{"formula": "MgRhF6", "sg": "R-3, rhombohedral", "case": "(01-12) slab, terminated by half a layer of F, with 2 F and MgRh beneath", "xc": "r2SCAN", "surface energy σ [J/m²]": 0.37}
{"formula": "β-gallium(III) oxide", "case": "V_Ga–Be_Ga pair", "xc": "r2SCAN", "remark": "Be_Ga–v_Ga(0) can rearrange into a lower defect; Be_Ga–v_Ga can rearrange into a lower defect", "metastable ε(0/−) − E_v [eV]": 0.53}
{"formula": "TiV2C", "sg": "Cmcm, orthorhombic", "case": "(001) slab, TiC-terminated, with V beneath", "xc": "r2SCAN", "vacuum work function [eV]": 2.91}
{"formula": "orthorhombic yttrium trifluoride", "case": "point defect Hf_Y, growth conditions most conducive to defect formation", "xc": "r2SCAN with HSE06 band edges", "formation energy at the VBM for charge state +1 [eV]": -6.66, "formation energy at the VBM for charge state 0 [eV]": 1.27, "formation energy at the VBM for charge state -2 [eV]": 20.11, "formation energy at the VBM for charge state -3 [eV]": 30.00}